Calculated properties

Calculations on the aqueous [CrO3F2]²⁻ ion (singlet trigonal-bipyramidal complex) with ωB97M-V/SMD//B3LYP-D4 with no outer waters yield an IAO net charge q(Cr) of 1.49 e, an IAO atomic charge averaged over the F ligands of -0.73 e and an average IAO charge per oxo ligand of -0.68 e.

Calculations on aqueous-phase [Cr(C6H5O7)(H2O)3] (octahedral, quartet, ligand bound by 1 alcohol O and 2 carboxyl O, protonated at carboxyl O; ligand, in any protonation state: citrate) with ωB97M-V/SMD//B3LYP-D4 with no outer waters yield an IAO net charge q(Cr) of 1.50 e, an intrinsic atomic orbital charge on the citrate ligand of -2.01 e, an average H2O ligand charge (IAO) of 0.17 e, an IAO charge on the most positive H of 0.444 e and a spin population on Cr of 2.92.

With ωB97M-V/SMD//B3LYP-D4 with no outer waters, we obtain for aqueous-phase [CrO2(O2)(H2O)] (roughly trigonal bipyramidal, singlet, ligand bound by 2 O; ligand, in any protonation state: peroxide) an IAO net charge q(Cr) of 1.43 e, an O2 ligand charge (IAO) of -0.72 e, an IAO-derived charge of the aquo ligand of 0.25 e, an average IAO charge per oxo ligand of -0.48 e and an IAO charge on the most positive H of 0.460 e.

Calculations on aqueous [Cr(NH2OH)(H2O)5]³⁺ (octahedral, quartet, ligand bound by 1 O on N, protonated at amine N; ligand, in any protonation state: hydroxylamine) with ωB97M-V/SMD//B3LYP-D4 with no outer waters yield an IAO net charge q(Cr) of 1.59 e, a NH2OH ligand charge (IAO) of 0.35 e, an average H2O ligand charge (IAO) of 0.21 e, an IAO charge on the most positive H of 0.458 e and a spin population on Cr of 2.92.

Calculations on [Cr(HPO4)(H2O)5]⁺ in aqueous solution (octahedral, quartet, ligand bound by 1 phosphoryl O, protonated at phosphoryl O; ligand, in any protonation state: phosphate) with ωB97M-V/SMD//B3LYP-D4 with no outer waters yield an IAO net charge q(Cr) of 1.57 e, a HPO4 ligand charge (IAO) of -1.38 e, an average H2O ligand charge (IAO) of 0.16 e, an IAO charge on the most positive H of 0.450 e and a spin population on Cr of 2.92.

Calculations on aqueous [CrF5(H2O)]²⁻ (octahedral, quartet) with ωB97M-V/SMD//B3LYP-D4 with no outer waters yield an IAO net charge q(Cr) of 1.63 e, an IAO atomic charge averaged over the F ligands of -0.75 e, an IAO-derived charge of the aquo ligand of 0.12 e, an IAO charge on the most positive H of 0.427 e and a spin population on Cr of 2.83.

Calculations on aqueous-phase [CrF2(H2O)3] (square pyramidal, quintet) with ωB97M-V/SMD//B3LYP-D4 with no outer waters yield an IAO net charge q(Cr) of 1.26 e, an IAO atomic charge averaged over the F ligands of -0.78 e, an average H2O ligand charge (IAO) of 0.10 e, an IAO charge on the most positive H of 0.434 e and a spin population on Cr of 3.86.